First-principles data

According to DFT-LDA, KTlH4N2 [Pm] has an average Tl-site bond length (11 nearest neighbors) of 2.853 Å.